At the PBE level, NbWTe4 (space group P-6m2, No. 187) shows a density of states within about 0.2 eV of the Fermi energy of 0.563 states/eV per atom.